First-principles data

Formula  Symmetry  Method  Heat capacity per unit mass at constant volume and 298 K [J/(g K)]
layered perovskite rubidium tetrafluoromanganate(II)  -  r2SCAN+U  0.535
MgO₆PtTe  P4₂nm  DFT (r2SCAN)  0.358
CeSSe₂  P2₁/m  r2SCAN+rVV10  0.286
BaNiAtO6  C2  r2SCAN+U  0.348
CaCr2O7  P21  DFT (r2SCAN)  0.699
CaNiO₈Pd₃  R3̄m  r2SCAN+U  0.437
P-copper(I) tetrathiomolybdate  -  r2SCAN+rVV10  0.438
barium pyroborate  P1̄  DFT (r2SCAN)  0.404
vacancy-ordered double perovskite Rb2TeCl6  Fm-3m  r2SCAN+rVV10  0.422
Sm3NiAlS7  P63  DFT (r2SCAN)  0.356
AACH  Pnma  r2SCAN+rVV10  1.13
ErNaSe₂  R3̄m  DFT (r2SCAN)  0.277
GeO₆SnTi  P3̄1c  DFT (r2SCAN)  0.479
Sb2OSe2  C2/m  r2SCAN+rVV10  0.273
Ba₆F₂₆Mg₇  Immm  DFT (r2SCAN)  0.561
M'-dysprosium tantalate  -  DFT (r2SCAN)  0.278
potassium erbium double sulfate  P2₁/c  DFT (r2SCAN)  0.497
Al₂SSi  I4̄2d  DFT (r2SCAN)  0.740
Cd₂HgSeTe₂  Cmc2₁  r2SCAN+rVV10  0.192
Ga2O3  P63/mmc  DFT (r2SCAN)  0.496
PdRuSb₂Zr₂  I4̄2d  DFT (r2SCAN)  0.224
GeMgO₈P₂  C2/m  DFT (r2SCAN)  0.655
O₆P₂Rb₂Sr  C2/m  DFT (r2SCAN)  0.490
Cd₄S₅Zn  R3m  DFT (r2SCAN)  0.341
NS₃Tb₃  Pnma  DFT (r2SCAN)  0.265
O₅PdSrV  P1̄  DFT (r2SCAN)  0.469
Al₄As₄SeZn  R3m  DFT (r2SCAN)  0.403
cesium iodide  Fm3̄m  r2SCAN+rVV10  0.191
BaLu2O4  Cmcm  DFT (r2SCAN)  0.268
ferroelectric orthorhombic hafnia  -  DFT (r2SCAN)  0.268
CuO₈TmW₂  P2/c  DFT (r2SCAN)  0.311
AgGa5Se8  C2  DFT (r2SCAN)  0.304